| Crystal | Space group | Case | Theory | Remark | Result |
|---|---|---|---|---|---|
| Cu4Hg | I4/m, #87 | +2% strain applied along the [110] axis | HSE06 | - | lowest zone-centre optic mode frequency (negative when imaginary) 97.26 1/cm |
| MgGeP2 | I-42d | - | PBEsol | - | lowest zone-centre optic mode frequency (negative when imaginary) 98.66 1/cm |
| Al2Ga2NAs3 | Cm | - | PET-OMAD-S (machine-learned potential) | - | lowest zone-centre optic mode frequency (negative when imaginary) 62.76 1/cm |
| 2H-tungsten diselenide | - | shear strain of +3.6% between the [11-20] and [1-100] directions | LDA | - | lowest zone-centre optic mode frequency (negative when imaginary) 24.29 1/cm |
| AuInI2 | C2/m, #12 | - | r²SCAN | - | lowest zone-centre optic mode frequency (negative when imaginary) 14.44 1/cm; mean clamped-ion dielectric constant 7.492; isotropically averaged refractive index n(λ → ∞) 2.737 |
| Mg4ZnO5 | I4/m | - | PET-MAD-S 1.6 (machine-learned potential) | - | lowest zone-centre optic mode frequency (negative when imaginary) 195.9 1/cm; directionally averaged lattice thermal conductivity κ_L at 300 K 16.25 W/m-K; in-plane (⊥ c) lattice thermal conductivity at 300 K 15.29 W/m-K; κ_L along the c axis at 300 K 18.18 W/m-K; isotropic average of the lattice thermal conductivity tensor at 300 K in the absence of isotopic disorder 16.77 W/m-K |
| AlAu | P2_13, #198 | lattice parameters set to PdAl values | PBEsol | - | lowest zone-centre optic mode frequency (negative when imaginary) 62.34 1/cm |
| hexagonal gadolinia | P-3m1, #164 | (10-10) in-plane biaxial strain of -3.6% | PBEsol | - | lowest zone-centre optic mode frequency (negative when imaginary) 109.7 1/cm |
| BaInGeH | P3m1 | - | HSE06 | - | lowest zone-centre optic mode frequency (negative when imaginary) 88.28 1/cm |
| Pt7Co | Fm-3m, #225 | - | HSE06 | doubtful | lowest zone-centre optic mode frequency (negative when imaginary) 80.61 1/cm |
| PbSn2Si | P3m1, #156 | - | PBEsol | - | lowest zone-centre optic mode frequency (negative when imaginary) 20.48 1/cm |
| SnInSr | P6_3mc, #186 | - | PET-OMat-S (machine-learned potential) | - | lowest zone-centre optic mode frequency (negative when imaginary) 63.47 1/cm |
| Sc3Ag2Zn | P4/mmm | - | PBEsol | - | lowest zone-centre optic mode frequency (negative when imaginary) 80.38 1/cm |
| AlCoMn2 | F-43m, #216 | under biaxial strain of +3% in the (110) plane, other dimensions fixed | r²SCAN | doubtful: the run may have ended in a false, metastable or unconverged electronic or spin state | lowest zone-centre optic mode frequency (negative when imaginary) 132.7 1/cm |
| GaCsS2 | R-3m, #166 | - | r²SCAN | - | lowest zone-centre optic mode frequency (negative when imaginary) 56.66 1/cm; mean clamped-ion dielectric constant 5.845; isotropically averaged refractive index n(λ → ∞) 2.418; birefringence Δn (n_e − n_o) -0.161 |
| W2NiCoAs4 | P-3m1, #164 | - | r²SCAN | - | lowest zone-centre optic mode frequency (negative when imaginary) 84.31 1/cm |